| Crystal | System | Functional | Remark | Stable charge q for E_F at the VBM of monoclinic HfO2 [e] | Lowest-formation-energy charge state for E_F at the conduction band edge of m-HfO2 [e] |
|---|---|---|---|---|---|
| interstitial-type O defect near the interface of a monoclinic HfO2(001) layer on non-crystalline SiO2 | 6.3 Å into the monoclinic HfO2 from interface 1, bonded to 3 Hf + 1 O at charge +2, bonded to 3 Hf at charge -2 | HISS | one site in one model; shallow levels aren't counted; the defect moves or rebonds away from this site; its depth differs with its charge | 2 | -2 |